First-principles data

We ran HSE06 on NiAs-type IrSn (space group P63/mmc) (at 3 GPa) and found that its electronic density of states near the Fermi level (within about 0.2 eV) is 0.283 states/eV per atom and its Fermi velocity averaged over the Fermi surface is 10.71 10⁵ m/s.
We ran r2SCAN on W5Ag (space group Cmmm) (-2% biaxial strain in the (001) plane) and found that its electronic density of states near the Fermi level (within about 0.2 eV) is 0.681 states/eV per atom, its ΔE vs. the undeformed cell is 20.29 meV atom⁻¹ and its mean in-plane stress σ$_∥$ (positive = tensile) is -10.60 GPa.
We ran r2SCAN on trigonal HfMoS$_3$Te (space group P3m1) (0.5 GPa) and found that its electronic density of states near the Fermi level (within about 0.2 eV) is 0.521 states/eV per atom.
We ran rMS-RPBEl on cubic MgZrNi$_4$ (space group F$\bar{4}$3m) and found that its electronic density of states near the Fermi level (within about 0.2 eV) is 0.613 states/eV per atom.
We ran r2SCAN on tetragonal Pt$_4$Zn (space group I4/m) and found that its electronic density of states near the Fermi level (within about 0.2 eV) is 0.969 states/eV per atom.
We ran AM05 on CsKGa2Pb2 (space group P4mm) (remark: doubtful) and found that its electronic density of states near the Fermi level (within about 0.2 eV) is 0.360 states/eV per atom.
When tetragonal HfPt$_2$Au (space group I4/mmm) (-1% equibiaxial strain in (001)) is calculated with r2SCAN, the electronic density of states near the Fermi level (within about 0.2 eV) is 0.283 states/eV per atom, the Fermi velocity averaged over the Fermi surface is 7.118 10⁵ m/s, the ΔE vs. the undeformed cell is 2.931 meV atom⁻¹ and the mean in-plane stress σ$_∥$ (positive = tensile) is -2.917 GPa.
We ran LDA on monoclinic Cu$_2$CdPbS$_2$Se$_2$ (space group C2) (strained +3.6% in shear between [010] and [100]) and found that its electronic density of states near the Fermi level (within about 0.2 eV) is 0.255 states/eV per atom.